With PBE, we obtain for the SnGeSeTe (11-20) surface [R3m] (d_slab = 6.3 Å) a valence band maximum below the vacuum level of 4.47 eV.

With RPBE, we obtain for the (110) surface of zinc-blende HgSe [F-43m] (6.6 Å film) a valence band maximum below the vacuum level of 5.21 eV. Experimentally, HgSe (F-43m) has an ionisation energy of 5.8 eV (photoelectric threshold).

With r2SCAN, we obtain for the ordered PbSe0.5Te0.5 (110) surface [P4mm] (d_slab = 9.5 Å) a valence band maximum below the vacuum level of 4.71 eV.

With HSE06@PBE, we obtain for the ordered Ga0.8Al0.2As (100) surface [Imm2] (d_slab = 8.1 Å) a valence band maximum below the vacuum level of 5.41 eV.